{"formula": "Sr₂TaMoO₆", "sg": "I4/m", "xc": "r²SCAN", "formation energy [eV per atom]": -2.98}
{"formula": "Sr₃Mn₂Sb₂Te₂", "sg": "R3m", "xc": "HSE", "calculated band gap [eV]": 1.13}
{"formula": "MnPb₈O", "sg": "Cm", "xc": "r²SCAN", "formation energy [eV per atom]": -0.33}
{"formula": "LiHo(CN₂)₂", "sg": "C2/m", "xc": "r²SCAN+rVV10", "formation energy [eV per atom]": -0.88}
{"formula": "LaMn6VO12", "sg": "R-3", "xc": "r²SCAN", "magnetic moment [μB per atom]": 1.30}
{"formula": "RbKFe4O8", "sg": "P312", "xc": "r²SCAN+U", "formation energy [eV per atom]": -1.51}
{"formula": "Fe7Co5Ga4", "sg": "P-43m", "xc": "GGA-PBE", "largest atomic moment [μB]": 2.62, "magnetisation [T]": 1.29, "size of the spin polarisation at Fermi level [%]": 37, "lead of parallel spins over the best other order [meV per magnetic atom]": 461}
{"formula": "TiVAl₆", "sg": "P4/mmm", "xc": "GGA-PBE", "shear modulus [GPa]": 95, "Young's modulus [GPa]": 223}